Computed values

[rev-vdW-DF2] B2 GaRh: density of states within about 0.2 eV of the Fermi energy = 0.436 states/eV per atom, average vF = 4.286 10⁵ m/s
[MS2] Mo2VSi2C5 [P3m1]: density of states within about 0.2 eV of the Fermi energy = 0.518 states/eV per atom
[r2SCAN meta-GGA] MoTi2N3 [Immm], under an applied pressure of 6 GPa: density of states within about 0.2 eV of the Fermi energy = 0.407 states/eV per atom
[DFT (PBEsol)] Mo5NbTi [Fmm2], [010] axis strained uniaxially by -0.5%: density of states within about 0.2 eV of the Fermi energy = 0.823 states/eV per atom, ΔE vs. the undeformed cell = 0.336 meV atom⁻¹, uniaxial stress (+ tensile, − compressive) = -1.261 GPa
[r2SCAN+D3(BJ)-ATM+SOC] Sr2IrRhZn4 [Amm2], on the lattice of Ca2IrRhZn4: density of states within about 0.2 eV of the Fermi energy = 0.475 states/eV per atom
[LAK] hexagonal WC, [11-20] axis strained uniaxially by -3%: density of states within about 0.2 eV of the Fermi energy = 0.111 states/eV per atom
[r2SCAN+rVV10] GaIn3N3Sb [P3m1], +1.5% [0001] uniaxial strain, lateral dimensions fixed: density of states within about 0.2 eV of the Fermi energy = 0.166 states/eV per atom, ΔE vs. the undeformed cell = 0.619 meV atom⁻¹, uniaxial stress (+ tensile, − compressive) = 0.934 GPa
[WC] GaAgZr [P-62m]: density of states within about 0.2 eV of the Fermi energy = 0.363 states/eV per atom
[mBEEF] LaCdIn2Al4 [P4/mmm], -1.5% uniaxial strain along [110]: density of states within about 0.2 eV of the Fermi energy = 0.325 states/eV per atom, ΔE vs. the undeformed cell = 0.842 meV atom⁻¹, uniaxial stress (+ tensile, − compressive) = -0.765 GPa
[optB86b-vdW] Ni3Al3Si [R-3m]: density of states within about 0.2 eV of the Fermi energy = 0.334 states/eV per atom
[MVS] Cu7Cr [Fm-3m]: density of states within about 0.2 eV of the Fermi energy = 0.321 states/eV per atom, spin polarization near the Fermi level = -26.88 %, maximum spin magnetic moment on a single atom = 3.732 Bohr magnetons
[MVS] Ta4HfC3N [Cm], [100] axis strained uniaxially by -0.5%: density of states within about 0.2 eV of the Fermi energy = 0.402 states/eV per atom
[r2SCAN meta-GGA] NbCsCl3 [P63/mmc] (remark: doubtful: a missing or small moment may come from starting with too little spin, or none): density of states within about 0.2 eV of the Fermi energy = 0.365 states/eV per atom
[HSE06 hybrid DFT] ScPTe [P4/nmm], same cell size and shape as ScAsTe: density of states within about 0.2 eV of the Fermi energy = 0.321 states/eV per atom
[DFT (PBEsol)] TiO [P-62m], +1.5% biaxial strain in the (0001) plane (remark: doubtful: the average over energy may be far from the value at the Fermi level itself, and can even change the other way): density of states within about 0.2 eV of the Fermi energy = 0.148 states/eV per atom
[vdW-DF-cx] GaMn2Ta [P4/mmm], biaxial ε∥ = +3.6%, (001) plane: density of states within about 0.2 eV of the Fermi energy = 0.715 states/eV per atom, average vF = 2.145 10⁵ m/s, spin polarization near the Fermi level = -81.71 %, maximum spin magnetic moment on a single atom = 1.162 Bohr magnetons
[v2-sregTM] delta′-Ti2N: density of states within about 0.2 eV of the Fermi energy = 0.435 states/eV per atom
[r2SCAN meta-GGA] HgO [R3m], same cell size and shape as CdO: density of states within about 0.2 eV of the Fermi energy = 0.084 states/eV per atom
[r2SCAN meta-GGA] Mo2GaC [P-6m2], +2.25% shear strain between [1-100] and [11-20] (remark: doubtful: the average over energy may be far from the value at the Fermi level itself, and can even change the other way): density of states within about 0.2 eV of the Fermi energy = 0.548 states/eV per atom
[r2SCAN meta-GGA] Ru3Si [Fm-3m]: density of states within about 0.2 eV of the Fermi energy = 0.891 states/eV per atom, average vF = 2.679 10⁵ m/s, spin polarization near the Fermi level = 30.53 %, maximum spin magnetic moment on a single atom = 1.744 Bohr magnetons
[PBEsol+SOC] CoIrSi [P4/nmm]: density of states within about 0.2 eV of the Fermi energy = 1.039 states/eV per atom
[DFT (PBEsol)] TiRuNi3Al3 [Amm2], +0.8% uniaxial strain along [100]: density of states within about 0.2 eV of the Fermi energy = 0.616 states/eV per atom, ΔE vs. the undeformed cell = 0.475 meV atom⁻¹, uniaxial stress (+ tensile, − compressive) = 1.929 GPa
[DFT (PBEsol)] RbKLu2P2O [I4mm], on the lattice of RbKSc2P2O: density of states within about 0.2 eV of the Fermi energy = 0.195 states/eV per atom
[MVS] InTi4N2S [P-6m2], biaxial ε∥ = -2.4%, (11-20) plane: density of states within about 0.2 eV of the Fermi energy = 0.492 states/eV per atom
[r2SCAN meta-GGA] Cu3GeTe4 [I-42m]: density of states within about 0.2 eV of the Fermi energy = 0.440 states/eV per atom
[AM05] InLi8 [I4/mmm] (remark: doubtful: the k-mesh, or the interpolation on it, may be too coarse): density of states within about 0.2 eV of the Fermi energy = 0.401 states/eV per atom
[DFT-LDA] MoWP2As2 [Cm], biaxial ε∥ = +2.25%, (010) plane: density of states within about 0.2 eV of the Fermi energy = 0.185 states/eV per atom
[r2SCAN+D3(BJ)] PtTe2 [P63/mmc]: density of states within about 0.2 eV of the Fermi energy = 0.424 states/eV per atom, relative energy (octahedral 1T polymorph taken as zero) = 299.1 meV atom⁻¹
[SCAN] CuRuMg2 [P4/mmm], biaxial ε∥ = +3%, (110) plane: density of states within about 0.2 eV of the Fermi energy = 0.465 states/eV per atom, average vF = 4.487 10⁵ m/s
[HSE06 hybrid DFT] RuCaC [P4/nmm], under an applied pressure of 6 GPa: density of states within about 0.2 eV of the Fermi energy = 0.253 states/eV per atom
[HSE06 hybrid DFT] AlNi4Y2Ge3 [P-4m2], [100] axis strained uniaxially by +1.5%: density of states within about 0.2 eV of the Fermi energy = 0.432 states/eV per atom, ΔE vs. the undeformed cell = 1.442 meV atom⁻¹, uniaxial stress (+ tensile, − compressive) = 2.157 GPa
[AM05] WU2 [I4/mmm]: density of states within about 0.2 eV of the Fermi energy = 2.295 states/eV per atom, average vF = 2.218 10⁵ m/s